At the r2SCAN+U level, monoclinic Mn3Sr2O8 in C2/m, No. 12 shows a density of 4.77 g/cm³.

At the r²SCAN level, cubic Ir2MnMg in Fm-3m, No. 225 shows a density of 13.62 g/cm³, an energy above competing phases of 48 meV/atom, a cohesive energy of 5.19 eV/atom and a states at Fermi level of 0.49 per eV per atom.

According to r²SCAN, rhombohedral Mo3Na5S8 in R3m, No. 160 has a density of 3.78 g/cm³ and a cohesive energy of 3.91 eV/atom.

At the r2SCAN+rVV10 level, trigonal Pb2TlTe4 in P-3m1, No. 164 (no spin) shows a density of 7.89 g/cm³, a cohesive energy of 2.98 eV/atom and a states at Fermi level of 0.029 per eV per atom.